Simulation summary

According to r2SCAN, an O atom (bonded to 2 In, 1 Ga and 1 Zn at 1.91 to 2.17 Å) in non-crystalline In–Ga–Zn oxide with [In]:[Ga]:[Zn] = 2:1:1 (defect-free quenched configuration #2) (remark: such values missed their lab check; a learned potential made the glass) has an oxygen-17 quadrupolar coupling C_Q of -3.15 MHz and a η_Q of 0.40.
According to r2SCAN with semicore states, an O atom (bonded to 2 In and 1 Zn at 1.93 to 2.12 Å) in non-crystalline In–Ga–Zn oxide with [In]:[Ga]:[Zn] = 1:3:2 (defect-free quenched configuration #3) (remark: such values missed their lab check; a learned potential made the glass) has an oxygen-17 quadrupolar coupling C_Q of 4.89 MHz.
According to r2SCAN, an O atom (bonded to 2 In and 2 Zn at 1.97 to 2.41 Å) in low-density a-InGaZnO₄ (ρ = 5.53 g/cm³) (defect-free quenched configuration #7) (remark: such values missed their lab check; a learned potential made the glass) has an oxygen-17 quadrupolar coupling C_Q of -1.45 MHz and a η_Q of 0.78.
According to LAK on r2SCAN geometries, an O atom (bonded to 4 In; 2.99 Å from the defect) at an O vacancy holding two H (charge +2; as one H on metal and a hydroxyl; the missing O was bonded to 2 In and 2 Ga; nearest metals Ga at 2.0 Å, In at 2.2 Å, Ga at 2.2 Å, In at 2.7 Å and Ga at 3.4 Å) in non-crystalline In-Ga oxide of metal composition In:Ga = 3:1 (remark: such values missed their lab check; a learned potential made the glass; the sign means little, as η is near 1) has an oxygen-17 quadrupolar coupling C_Q of 1.35 MHz.
According to r2SCAN, an O atom (bonded to 1 In and 2 Ga; 3.05 Å from the defect) at an O vacancy (charge +2; the missing O was bonded to 3 In and 1 Ga; nearest metals In at 2.1 Å, Ga at 2.1 Å, In at 2.4 Å, In at 2.7 Å and Ga at 3.1 Å) in non-crystalline In-Ga oxide of metal composition In:Ga = 2:1 (remark: such values missed their lab check; a learned potential made the glass) has an oxygen-17 quadrupolar coupling C_Q of 3.99 MHz and a η_Q of 0.44.
At the r2SCAN with semicore states level, an O atom (bonded to 2 In and 1 Ga at 1.80 to 2.23 Å) in amorphous In-Ga-Zn oxide (In:Ga:Zn = 4:1:1) (defect-free, quenched sample 1) (remark: such values missed their lab check; a learned potential made the glass) shows an oxygen-17 quadrupolar coupling C_Q of 4.63 MHz.
According to HSE06 on r2SCAN geometries, an O atom (bonded to 4 In; 3.73 Å from the defect) at an O vacancy holding two H (charge 0; as two H on metals; the missing O was bonded to 4 In; nearest metals In at 2.0 Å, In at 2.2 Å, In at 2.3 Å, In at 2.6 Å and In at 3.7 Å) in amorphous In2O3 (remark: such values missed their lab check; a learned potential made the glass) has an oxygen-17 quadrupolar coupling C_Q of -3.15 MHz.
At the LAK on r2SCAN geometries level, an O atom (bonded to 3 Zn at 1.84 to 1.93 Å) in non-crystalline Ga-Zn oxide of metal composition Ga:Zn = 1:5 (defect-free quenched configuration #2) (remark: such values missed their lab check; a learned potential made the glass) shows an oxygen-17 quadrupolar coupling C_Q of 4.00 MHz.
At the LAK on r2SCAN geometries level, an O atom (bonded to 2 In and 2 Zn; 3.40 Å from the defect) at interstitial H (charge -1; as a hydroxyl; nearest metals Zn at 2.4 Å, Zn at 2.6 Å, Zn at 2.7 Å, Zn at 2.7 Å and Zn at 2.9 Å) in non-crystalline In-Zn oxide of metal composition In:Zn = 1:1 (remark: such values missed their lab check; a learned potential made the glass; it may ionize in a larger cell; metals trap two of the electrons, and in HSE06 such forms are almost never as stable as charge +1; includes a lasting rearrangement of the glass; the sign means little, as η is near 1) shows an oxygen-17 quadrupolar coupling C_Q of 2.38 MHz.
According to LAK on r2SCAN geometries, an O atom (bonded to 3 In; 3.72 Å from the defect) at an O vacancy (charge +2; the missing O was bonded to 3 In; nearest metals In at 1.7 Å, In at 2.3 Å, In at 2.4 Å, In at 3.1 Å and In at 3.3 Å) in amorphous In-Ga-Zn oxide (In:Ga:Zn = 10:1:1) (remark: such values missed their lab check; a learned potential made the glass; includes a lasting rearrangement of the glass) has an oxygen-17 quadrupolar coupling C_Q of 4.89 MHz.
At the r2SCAN level, an O atom (bonded to 2 In and 2 Ga; 3.13 Å from the defect) at an O vacancy (charge +2; the missing O was bonded to 2 In and 1 Ga; nearest metals Ga at 2.5 Å, In at 2.5 Å, In at 2.6 Å, Ga at 2.7 Å and In at 3.4 Å) in non-crystalline In-Ga oxide of metal composition In:Ga = 1:1 (remark: such values missed their lab check; a learned potential made the glass) shows an oxygen-17 quadrupolar coupling C_Q of -2.04 MHz and a η_Q of 0.48.
According to r2SCAN, an O atom (bonded to 1 Ga and 2 Zn; to 1 In, 1 Ga and 2 Zn without the defect; 3.17 Å from the defect) at interstitial H (charge +1; as a hydroxyl; nearest metals Zn at 2.3 Å, In at 2.6 Å, In at 2.8 Å, Ga at 2.8 Å and Zn at 3.3 Å) in amorphous In-Ga-Zn oxide (In:Ga:Zn = 1:1:2) (remark: such values missed their lab check; a learned potential made the glass) has an oxygen-17 quadrupolar coupling C_Q of 2.47 MHz and a η_Q of 0.48.
According to LAK on r2SCAN geometries, an O atom (bonded to 2 In and 1 Ga; 3.13 Å from the defect) at interstitial H (charge +1; as a hydroxyl; nearest metals Ga at 2.3 Å, In at 2.5 Å, In at 2.5 Å, Ga at 2.7 Å and Ga at 2.9 Å) in non-crystalline In-Ga oxide of metal composition In:Ga = 1:2 (remark: such values missed their lab check; a learned potential made the glass; the sign means little, as η is near 1) has an oxygen-17 quadrupolar coupling C_Q of 4.45 MHz.
At the LAK on r2SCAN geometries level, an O atom (bonded to 2 Ga and 1 Zn at 1.83 to 1.93 Å) in non-crystalline In–Ga–Zn oxide with [In]:[Ga]:[Zn] = 2:2:1 (defect-free quenched configuration #6) (remark: such values missed their lab check; a learned potential made the glass) shows an oxygen-17 quadrupolar coupling C_Q of 5.30 MHz.
At the HSE06 on r2SCAN geometries level, an O atom (bonded to 3 In and 1 Zn at 2.03 to 2.55 Å) in amorphous In-Ga-Zn oxide (In:Ga:Zn = 3:1:2) (defect-free, quenched sample 1) (remark: such values missed their lab check; a learned potential made the glass) shows an oxygen-17 quadrupolar coupling C_Q of 1.74 MHz.
According to HSE06 on r2SCAN geometries, an O atom (bonded to 2 In and 2 Zn; 3.38 Å from the defect) at interstitial H (charge -1; as H on metal; nearest metals In at 1.8 Å, In at 2.1 Å, Zn at 2.5 Å, Ga at 2.5 Å and Zn at 3.2 Å) in amorphous In-Ga-Zn oxide (In:Ga:Zn = 4:2:3) (remark: such values missed their lab check; a learned potential made the glass; usually not the lowest form at this charge) has an oxygen-17 quadrupolar coupling C_Q of 3.75 MHz.